Relaxed structures from a DFT study of Ga on Pt's site at the 1/2⟨110⟩ 60° dislocation in Pt (Fm-3m)

They can include metastable forms and reference structures, such as a clean host or a free molecule. Learned potentials proposed many of the starting structures, and made any amorphous part.

The defect in the dipole's cell (GaPt629), relaxed in PBEsol with the first 429 atoms held:
630
Lattice="42.2779 0 -0.6929 1.1936 27.1104 0.6847 0 0 8.3149" pbc="T T T"
Pt 24.826 0.915 -0.37
Pt 19.886 1.14 -0.294
Pt 26.504 3.087 -0.287
Pt 14.929 1.365 -0.198
Pt 28.166 5.28 -0.194
Pt 23.306 5.441 -0.23
Pt 25.012 7.633 -0.173
Pt 39.349 7.726 -0.17
Pt 31.406 2.979 -0.138
Pt 41.211 3.319 -0.053
Pt 33.006 5.25 -0.098
Pt 37.839 5.403 -0.083
Pt 29.799 7.508 -0.136
Pt 34.577 7.553 -0.115
Pt 26.667 9.852 -0.117
Pt 36.293 3.096 -0.031
Pt 23.578 12.271 -0.046
Pt 20.491 14.74 0.061
Pt 22.11 16.962 0.119
Pt 6.497 8.136 0.16
Pt 23.827 19.183 0.162
Pt 19.104 19.406 0.208
Pt 20.867 21.591 0.25
Pt 3.283 10.302 0.276
Pt 22.611 23.738 0.27
Pt 24.325 25.874 0.278
Pt 1.832 7.935 0.397
Pt 19.376 26.111 0.375
Pt 3.902 3.552 0.641
Pt 0.425 5.613 0.55
Pt 2.385 1.282 0.67
Pt 5.384 5.79 0.67
Pt 7.409 1.505 0.841
Pt 27.291 0.828 1.023
Pt 22.359 1.022 1.047
Pt 17.409 1.259 1.143
Pt 24.053 3.176 1.091
Pt 12.444 1.446 1.191
Pt 28.954 3.017 1.151
Pt 19.124 3.394 1.151
Pt 9.064 3.68 1.159
Pt 30.59 5.237 1.244
Pt 25.738 5.352 1.16
Pt 20.866 5.542 1.173
Pt 15.929 5.752 1.247
Pt 27.405 7.556 1.227
Pt 22.625 7.728 1.214
Pt 41.734 7.829 1.162
Pt 33.849 3.011 1.324
Pt 14.135 3.605 1.255
Pt 35.419 5.313 1.308
Pt 40.266 5.507 1.277
Pt 10.762 5.854 1.346
Pt 32.19 7.507 1.269
Pt 36.963 7.631 1.253
Pt 17.899 7.949 1.26
Pt 13.284 8.148 1.343
Pt 29.034 9.793 1.27
Pt 24.306 9.941 1.27
Pt 19.616 10.17 1.302
Pt 25.925 12.167 1.324
Pt 42.171 1.156 1.377
Pt 38.747 3.204 1.353
Pt 8.763 8.133 1.436
Pt 14.958 10.408 1.369
Pt 21.236 12.392 1.36
Pt 16.558 12.638 1.411
Pt 22.828 14.614 1.423
Pt 2.049 26.11 1.411
Pt 7.009 26.345 1.436
Pt 10.299 10.499 1.458
Pt 11.866 12.784 1.473
Pt 18.149 14.861 1.467
Pt 13.451 15.044 1.499
Pt 8.742 15.061 1.545
Pt 19.773 17.083 1.526
Pt 15.062 17.283 1.539
Pt 10.327 17.362 1.539
Pt 7.154 19.589 1.536
Pt 3.893 21.74 1.505
Pt 8.726 21.892 1.52
Pt 5.439 24.047 1.453
Pt 5.625 10.413 1.583
Pt 7.17 12.741 1.56
Pt 4.032 14.919 1.631
Pt 5.595 17.263 1.58
Pt 21.477 19.298 1.577
Pt 16.719 19.502 1.596
Pt 11.931 19.631 1.558
Pt 23.322 21.483 1.603
Pt 13.566 21.857 1.617
Pt 25.098 23.625 1.606
Pt 10.327 24.161 1.561
Pt 4.186 8.041 1.68
Pt 0.937 10.184 1.742
Pt 2.468 12.557 1.679
Pt 18.426 21.693 1.653
Pt 20.14 23.853 1.695
Pt 15.229 24.049 1.711
Pt 21.849 25.993 1.715
Pt 11.971 26.372 1.709
Pt 16.908 26.219 1.792
Pt 2.878 5.714 1.933
Pt 1.406 3.435 2.005
Pt 4.893 1.414 2.082
Pt 6.46 3.672 2.175
Pt 24.826 0.915 2.402
Pt 19.886 1.14 2.478
Pt 9.943 1.492 2.474
Pt 26.504 3.087 2.484
Pt 21.594 3.28 2.498
Pt 23.306 5.441 2.541
Pt 14.929 1.365 2.573
Pt 31.406 2.979 2.634
Pt 16.637 3.508 2.587
Pt 28.166 5.28 2.577
Pt 18.411 5.65 2.59
Pt 8.079 5.824 2.644
Pt 29.799 7.508 2.636
Pt 25.012 7.633 2.599
Pt 39.349 7.726 2.602
Pt 20.252 7.835 2.617
Pt 36.293 3.096 2.741
Pt 41.211 3.319 2.719
Pt 11.615 3.668 2.662
Pt 33.006 5.25 2.674
Pt 37.839 5.403 2.688
Pt 13.394 5.828 2.683
Pt 34.577 7.553 2.657
Pt 15.576 8.061 2.684
Pt 26.667 9.852 2.654
Pt 21.955 10.049 2.667
Pt 17.285 10.295 2.717
Pt 23.578 12.271 2.726
Pt 11.017 8.177 2.773
Pt 12.629 10.482 2.798
Pt 18.898 12.518 2.77
Pt 14.214 12.732 2.826
Pt 20.491 14.74 2.833
Pt 2.986 23.939 2.84
Pt 4.534 26.236 2.789
Pt 6.497 8.136 2.932
Pt 7.97 10.47 2.898
Pt 9.519 12.784 2.899
Pt 15.803 14.967 2.87
Pt 11.096 15.078 2.904
Pt 22.11 16.962 2.891
Pt 17.423 17.193 2.923
Pt 7.96 17.331 2.938
Pt 12.695 17.344 2.923
Pt 23.827 19.183 2.934
Pt 4.767 19.512 2.939
Pt 9.541 19.634 2.925
Pt 6.312 21.83 2.886
Pt 11.142 21.902 2.95
Pt 7.883 24.131 2.87
Pt 9.486 26.403 2.935
Pt 3.283 10.302 3.048
Pt 4.817 12.664 3.001
Pt 6.387 15.004 2.968
Pt 19.104 19.406 2.98
Pt 14.325 19.58 2.967
Pt 20.867 21.591 3.021
Pt 15.994 21.783 3.035
Pt 22.611 23.738 3.042
Pt 12.779 24.121 3.044
Pt 24.325 25.874 3.05
Pt 17.681 23.958 3.103
Pt 19.376 26.111 3.147
Pt 1.832 7.935 3.169
Pt 14.443 26.308 3.173
Pt 0.425 5.613 3.322
Pt 2.385 1.282 3.441
Pt 3.902 3.552 3.412
Pt 5.385 5.79 3.442
Pt 7.409 1.505 3.613
Pt 27.291 0.828 3.794
Pt 22.359 1.022 3.818
Pt 17.409 1.259 3.915
Pt 28.954 3.017 3.923
Pt 24.053 3.176 3.863
Pt 19.124 3.394 3.923
Pt 9.064 3.68 3.931
Pt 25.738 5.352 3.931
Pt 20.866 5.543 3.944
Pt 41.734 7.829 3.933
Pt 12.444 1.446 3.963
Pt 14.135 3.605 4.027
Pt 30.59 5.237 4.016
Pt 40.266 5.507 4.048
Pt 15.929 5.752 4.018
Pt 32.19 7.507 4.04
Pt 27.405 7.556 3.998
Pt 36.963 7.631 4.025
Pt 22.625 7.728 3.986
Pt 17.9 7.949 4.032
Pt 29.034 9.793 4.042
Pt 24.306 9.941 4.042
Pt 42.171 1.156 4.149
Pt 33.849 3.011 4.096
Pt 38.747 3.204 4.125
Pt 35.419 5.313 4.079
Pt 10.763 5.854 4.118
Pt 13.284 8.148 4.114
Pt 19.616 10.17 4.074
Pt 14.958 10.408 4.14
Pt 25.925 12.167 4.095
Pt 21.236 12.392 4.132
Pt 8.763 8.133 4.208
Pt 10.299 10.499 4.23
Pt 16.558 12.638 4.183
Pt 11.866 12.784 4.245
Pt 22.828 14.614 4.195
Pt 18.149 14.861 4.239
Pt 5.439 24.047 4.225
Pt 2.049 26.11 4.182
Pt 7.009 26.345 4.208
Pt 7.17 12.741 4.331
Pt 13.451 15.044 4.271
Pt 8.742 15.061 4.316
Pt 19.773 17.083 4.298
Pt 15.062 17.283 4.311
Pt 10.327 17.362 4.311
Pt 21.477 19.298 4.349
Pt 7.153 19.589 4.308
Pt 11.931 19.631 4.33
Pt 3.893 21.74 4.277
Pt 8.726 21.892 4.292
Pt 10.327 24.161 4.332
Pt 5.625 10.413 4.355
Pt 2.468 12.557 4.45
Pt 4.032 14.919 4.403
Pt 5.595 17.263 4.352
Pt 16.719 19.502 4.367
Pt 23.322 21.483 4.375
Pt 18.426 21.693 4.425
Pt 13.566 21.857 4.389
Pt 25.097 23.625 4.377
Pt 4.186 8.041 4.452
Pt 0.937 10.184 4.514
Pt 20.14 23.853 4.467
Pt 15.229 24.049 4.482
Pt 21.849 25.992 4.487
Pt 11.971 26.372 4.48
Pt 16.908 26.219 4.564
Pt 2.878 5.714 4.705
Pt 1.406 3.435 4.777
Pt 4.894 1.414 4.854
Pt 6.46 3.672 4.947
Pt 24.826 0.915 5.174
Pt 19.886 1.14 5.25
Pt 9.943 1.492 5.246
Pt 14.929 1.365 5.345
Pt 26.504 3.087 5.256
Pt 21.594 3.28 5.27
Pt 28.166 5.28 5.349
Pt 23.306 5.441 5.313
Pt 31.406 2.979 5.406
Pt 16.638 3.508 5.359
Pt 11.615 3.668 5.433
Pt 33.006 5.25 5.445
Pt 18.412 5.65 5.362
Pt 8.079 5.824 5.416
Pt 29.799 7.508 5.408
Pt 25.012 7.633 5.37
Pt 34.577 7.553 5.428
Pt 39.349 7.726 5.373
Pt 20.252 7.835 5.389
Pt 26.667 9.852 5.426
Pt 21.955 10.049 5.439
Pt 36.293 3.096 5.513
Pt 41.211 3.319 5.491
Pt 37.839 5.403 5.46
Pt 13.394 5.828 5.455
Pt 15.576 8.061 5.456
Pt 11.017 8.177 5.545
Pt 17.285 10.295 5.489
Pt 23.578 12.271 5.498
Pt 18.898 12.518 5.542
Pt 12.629 10.482 5.569
Pt 14.214 12.732 5.597
Pt 20.491 14.74 5.604
Pt 15.803 14.967 5.641
Pt 2.986 23.939 5.612
Pt 7.883 24.131 5.642
Pt 4.534 26.236 5.56
Pt 6.497 8.136 5.703
Pt 7.97 10.47 5.67
Pt 9.519 12.784 5.67
Pt 6.387 15.004 5.739
Pt 11.096 15.078 5.675
Pt 22.11 16.962 5.663
Pt 17.423 17.193 5.695
Pt 7.96 17.331 5.71
Pt 12.695 17.344 5.695
Pt 23.827 19.183 5.705
Pt 4.767 19.512 5.711
Pt 9.541 19.634 5.697
Pt 14.325 19.58 5.739
Pt 6.312 21.83 5.658
Pt 11.142 21.902 5.722
Pt 9.486 26.403 5.706
Pt 3.283 10.302 5.819
Pt 4.817 12.664 5.772
Pt 19.104 19.406 5.751
Pt 20.867 21.591 5.793
Pt 15.994 21.783 5.807
Pt 22.61 23.738 5.813
Pt 12.779 24.121 5.815
Pt 24.325 25.874 5.822
Pt 1.832 7.935 5.94
Pt 17.68 23.958 5.875
Pt 19.376 26.111 5.919
Pt 14.443 26.308 5.944
Pt 0.425 5.613 6.093
Pt 2.385 1.282 6.213
Pt 3.902 3.552 6.184
Pt 5.385 5.79 6.213
Pt 7.409 1.505 6.384
Pt 27.291 0.828 6.566
Pt 22.359 1.022 6.59
Pt 24.053 3.176 6.634
Pt 17.409 1.259 6.687
Pt 12.444 1.446 6.735
Pt 28.954 3.017 6.695
Pt 19.124 3.394 6.695
Pt 9.064 3.68 6.702
Pt 25.738 5.352 6.703
Pt 20.866 5.543 6.716
Pt 41.734 7.829 6.705
Pt 14.135 3.605 6.798
Pt 30.59 5.237 6.788
Pt 40.266 5.507 6.82
Pt 15.929 5.752 6.79
Pt 32.19 7.507 6.812
Pt 27.405 7.556 6.77
Pt 36.963 7.631 6.797
Pt 22.625 7.728 6.758
Pt 17.9 7.949 6.803
Pt 29.034 9.793 6.814
Pt 24.306 9.941 6.814
Pt 19.616 10.17 6.846
Pt 42.171 1.156 6.921
Pt 33.849 3.011 6.867
Pt 38.747 3.204 6.897
Pt 35.419 5.313 6.851
Pt 10.762 5.854 6.889
Pt 13.284 8.148 6.886
Pt 14.958 10.408 6.912
Pt 25.925 12.167 6.867
Pt 21.236 12.392 6.904
Pt 8.763 8.133 6.98
Pt 10.299 10.499 7.002
Pt 16.558 12.638 6.954
Pt 11.866 12.784 7.017
Pt 22.828 14.614 6.966
Pt 18.149 14.861 7.011
Pt 13.451 15.044 7.042
Pt 3.893 21.74 7.048
Pt 5.439 24.047 6.996
Pt 2.049 26.11 6.954
Pt 7.009 26.345 6.979
Pt 5.625 10.413 7.126
Pt 7.17 12.741 7.103
Pt 8.742 15.061 7.088
Pt 19.773 17.083 7.07
Pt 5.595 17.263 7.123
Pt 15.062 17.283 7.083
Pt 10.327 17.362 7.083
Pt 21.477 19.298 7.12
Pt 16.719 19.502 7.139
Pt 7.153 19.589 7.08
Pt 11.931 19.631 7.101
Pt 23.322 21.483 7.147
Pt 8.726 21.892 7.063
Pt 25.097 23.625 7.149
Pt 10.327 24.161 7.104
Pt 4.186 8.041 7.224
Pt 2.468 12.557 7.222
Pt 4.032 14.919 7.174
Pt 18.426 21.693 7.196
Pt 13.566 21.857 7.16
Pt 20.14 23.853 7.239
Pt 0.937 10.184 7.286
Pt 15.229 24.049 7.254
Pt 21.849 25.992 7.259
Pt 16.908 26.219 7.336
Pt 11.971 26.372 7.252
Pt 1.406 3.435 7.549
Pt 2.878 5.714 7.477
Pt 4.893 1.414 7.625
Pt 6.46 3.672 7.718
Pt 9.943 1.492 8.018
Pt 21.594 3.28 8.042
Pt 16.637 3.508 8.131
Pt 18.411 5.65 8.134
Pt 11.615 3.668 8.205
Pt 8.079 5.824 8.187
Pt 13.393 5.828 8.227
Pt 20.252 7.835 8.16
Pt 15.576 8.061 8.227
Pt 21.955 10.049 8.211
Pt 11.017 8.177 8.317
Pt 17.285 10.295 8.261
Pt 12.629 10.482 8.341
Pt 18.898 12.518 8.314
Pt 4.533 26.236 8.332
Pt 7.97 10.47 8.442
Pt 14.214 12.732 8.369
Pt 9.519 12.784 8.442
Pt 15.803 14.967 8.413
Pt 11.096 15.078 8.447
Pt 6.312 21.83 8.429
Pt 2.986 23.939 8.384
Pt 7.883 24.131 8.414
Pt 4.817 12.664 8.544
Pt 6.387 15.004 8.511
Pt 17.423 17.193 8.467
Pt 7.96 17.331 8.482
Pt 12.695 17.344 8.467
Pt 4.767 19.512 8.483
Pt 9.541 19.634 8.468
Pt 14.325 19.58 8.511
Pt 11.142 21.902 8.493
Pt 9.485 26.403 8.478
Pt 15.994 21.783 8.578
Pt 17.68 23.958 8.647
Pt 12.779 24.121 8.587
Pt 14.443 26.308 8.716
Pt 29.763 0.768 -0.283
Pt 40.86 10.075 -0.265
Pt 42.398 12.444 -0.336
Pt 39.258 14.594 -0.261
Pt 36.134 9.882 -0.159
Pt 37.697 12.23 -0.212
Pt 31.403 9.777 -0.116
Pt 28.277 12.093 -0.076
Pt 32.988 12.082 -0.12
Pt 34.558 14.417 -0.136
Pt 34.726 0.795 -0.01
Pt 39.684 1.032 0.011
Pt 29.862 14.354 -0.047
Pt 25.169 14.497 0.012
Pt 31.431 16.642 -0.028
Pt 32.972 19.008 0.013
Pt 26.77 16.728 0.058
Pt 28.447 18.989 0.088
Pt 30.953 21.282 0.1
Pt 25.806 21.382 0.178
Pt 27.6 23.532 0.176
Pt 29.29 25.694 0.24
Pt 32.664 23.47 0.279
Pt 34.329 25.632 0.594
Pt 36.335 21.354 0.774
Pt 37.828 23.586 0.788
Pt 42.796 23.824 0.778
Pt 39.346 25.859 0.752
Pt 41.301 21.528 0.864
Pt 39.882 19.209 1
Pt 40.049 12.331 1.113
Pt 41.607 14.705 1.058
Pt 38.434 16.856 1.128
Pt 38.499 9.968 1.18
Pt 35.343 12.141 1.225
Pt 36.913 14.472 1.195
Pt 35.231 18.997 1.242
Pt 32.252 0.739 1.266
Pt 33.77 9.813 1.256
Pt 30.633 12.061 1.291
Pt 32.21 14.359 1.299
Pt 33.755 16.674 1.306
Pt 37.201 0.907 1.405
Pt 27.514 14.404 1.371
Pt 29.097 16.656 1.404
Pt 24.441 16.839 1.478
Pt 30.703 18.961 1.453
Pt 26.156 19.073 1.518
Pt 28.348 21.31 1.52
Pt 30.12 23.475 1.549
Pt 2.379 19.419 1.585
Pt 33.653 21.313 1.555
Pt 26.805 25.771 1.625
Pt 0.869 17.071 1.677
Pt 31.793 25.654 1.728
Pt 35.276 23.467 2.041
Pt 36.845 25.727 2.119
Pt 41.839 25.986 2.122
Pt 40.324 23.705 2.187
Pt 42.276 19.316 2.324
Pt 38.853 21.423 2.258
Pt 42.398 12.443 2.436
Pt 40.788 16.961 2.435
Pt 29.762 0.77 2.487
Pt 40.86 10.074 2.507
Pt 39.26 14.587 2.508
Pt 37.534 19.101 2.49
Pt 36.133 9.876 2.613
Pt 37.7 12.209 2.561
Pt 34.559 14.402 2.637
Pt 36.103 16.726 2.61
Pt 31.403 9.78 2.655
Pt 28.278 12.093 2.696
Pt 32.988 12.084 2.651
Pt 29.862 14.355 2.725
Pt 31.425 16.644 2.747
Pt 34.727 0.796 2.762
Pt 39.685 1.032 2.783
Pt 25.169 14.496 2.784
Pt 26.769 16.727 2.831
Pt 32.982 19.004 2.774
Pt 28.447 18.992 2.871
Pt 30.989 21.288 2.869
Pt 25.811 21.382 2.949
Pt 1.465 21.64 2.911
Pt 27.602 23.532 2.947
Pt 3.23 17.174 3.007
Pt 32.675 23.47 3.044
Pt 29.29 25.695 3.01
Pt 1.678 14.815 3.074
Pt 34.334 25.636 3.368
Pt 36.351 21.337 3.54
Pt 39.349 25.859 3.525
Pt 41.307 21.532 3.637
Pt 37.832 23.584 3.56
Pt 42.797 23.824 3.551
Pt 41.606 14.704 3.829
Pt 39.908 19.209 3.77
Pt 40.049 12.329 3.886
Pt 38.443 16.839 3.906
Pt 32.253 0.737 4.038
Pt 33.769 9.813 4.028
Pt 38.499 9.967 3.955
Pt 35.342 12.139 3.999
Pt 36.913 14.468 3.959
Pt 30.633 12.061 4.064
Pt 27.514 14.404 4.142
Pt 32.21 14.361 4.072
Pt 33.755 16.68 4.075
Pt 35.237 18.996 4.063
Pt 37.199 0.906 4.177
Pt 29.101 16.657 4.179
Pt 24.441 16.838 4.25
Pt 30.734 18.964 4.217
Pt 26.155 19.072 4.286
Pt 28.347 21.313 4.294
Pt 33.642 21.315 4.319
Pt 30.123 23.478 4.317
Pt 0.867 17.072 4.448
Pt 2.38 19.419 4.356
Pt 26.804 25.771 4.396
Pt 31.792 25.659 4.496
Pt 35.282 23.451 4.816
Pt 36.843 25.722 4.892
Pt 41.838 25.985 4.894
Pt 38.834 21.418 5.032
Pt 40.313 23.7 4.96
Pt 42.275 19.317 5.101
Pt 42.398 12.444 5.208
Pt 40.79 16.964 5.21
Pt 29.764 0.77 5.26
Pt 40.86 10.074 5.279
Pt 37.697 12.226 5.336
Pt 39.259 14.588 5.281
Pt 37.548 19.094 5.253
Pt 31.403 9.777 5.426
Pt 36.134 9.881 5.386
Pt 32.988 12.083 5.422
Pt 34.559 14.415 5.409
Pt 36.098 16.756 5.387
Pt 34.726 0.794 5.534
Pt 28.277 12.093 5.467
Pt 29.861 14.353 5.496
Pt 31.437 16.644 5.52
Pt 39.681 1.03 5.554
Pt 25.169 14.497 5.555
Pt 26.771 16.729 5.602
Pt 28.45 18.99 5.636
Pt 33.036 19.018 5.593
Pt 30.951 21.286 5.639
Pt 25.805 21.382 5.72
Pt 1.464 21.638 5.684
Pt 27.6 23.533 5.718
Pt 1.678 14.815 5.846
Pt 3.229 17.174 5.779
Pt 32.667 23.477 5.807
Pt 29.291 25.694 5.782
Pt 34.332 25.63 6.139
Pt 36.252 21.267 6.314
Pt 37.81 23.567 6.337
Pt 42.793 23.823 6.322
Pt 39.343 25.856 6.295
Pt 41.296 21.529 6.407
Pt 41.606 14.706 6.601
Pt 39.888 19.21 6.552
Pt 38.499 9.972 6.726
Pt 40.049 12.333 6.658
Pt 36.909 14.497 6.733
Pt 38.445 16.85 6.679
Pt 32.252 0.736 6.809
Pt 33.77 9.813 6.799
Pt 30.63 12.056 6.835
Pt 35.342 12.149 6.77
Pt 32.205 14.349 6.842
Pt 33.766 16.693 6.849
Ga 35.226 18.983 6.83
Pt 37.197 0.904 6.949
Pt 27.514 14.405 6.914
Pt 29.102 16.657 6.947
Pt 24.442 16.839 7.021
Pt 30.727 18.959 6.977
Pt 26.153 19.073 7.058
Pt 2.38 19.419 7.129
Pt 28.335 21.31 7.064
Pt 33.548 21.31 7.094
Pt 30.118 23.477 7.091
Pt 0.869 17.072 7.221
Pt 26.805 25.77 7.168
Pt 31.791 25.655 7.27
Pt 35.258 23.443 7.579
Pt 40.316 23.703 7.729
Pt 36.835 25.717 7.661
Pt 41.837 25.985 7.665
Pt 38.835 21.423 7.798
Pt 42.27 19.317 7.87
Pt 40.791 16.965 7.983
Pt 37.472 19.124 7.988
Pt 36.097 16.753 8.144
Pt 1.461 21.638 8.454
Pt 1.678 14.815 8.617
Pt 3.23 17.174 8.551
